DFT results

Q: What does revPBE give for gahnite (Al2O4Zn) (-1.5% biaxial strain in the (001) plane) (remark: doubtful)?
A: The harmonic average of the effective mass of holes over crystal directions is 0.902 mₑ.

Task: estimate the optB88-vdW result for C3Ge2Si5 [P3m1].
Answer: ΔEf 0.14 eV per atom

Q: What does mBJ give for In6PAs4Sb [R3]?
A: The computed Eg (direct) is 0.428 eV.

Task: estimate the PBEsol result for AlBiFe2O6 (aluminum bismuth iron oxide) [R3] (+3% uniaxial strain along [0001]).
Answer: unit-cell parameter a 5.158 Å, lattice parameter c 14.27 Å, density 6.719 g/cm3, mean nearest-neighbour (NN) spacing 1.965 Å, shortest O–neighbor distance in the first coordination shell 1.913 Å and maximum distance from O to its first-shell neighbors 2.115 Å

Q: What does RPBE give for AsLaO4 [Cmc21]?
A: The computed Eg (direct) is 2.586 eV.

Task: estimate the PBEsol result for cubic perovskite NbO3Sr [Pm-3m].
Answer: density 5.874 g/cm3, mean nearest-neighbour (NN) spacing 2.172 Å, unit-cell parameter a 4.013 Å and ⟨dNN⟩ (Nb site, 6-fold coordination) 2.006 Å
As measured, it has a = 4.023 Å (cubic perovskite).

Task: estimate the r²SCAN result for MgZnSe2 (magnesium zinc selenide) [Cm].
Answer: harmonic average of the effective mass of holes over crystal directions 0.456 mₑ

Q: What does SevenNet-l3i5 (machine-learned potential) give for CsCl-type InPd?
A: The GH is 7.34 GPa, the isotropic Young's modulus in the Voigt–Reuss–Hill (VRH) scheme is 21.55 GPa, the elastic constant C11 is 115.2 GPa, the elastic constant C12 is 114.8 GPa, the elastic constant C44 is 23.56 GPa and the Poisson's ratio (Hill) is 0.469.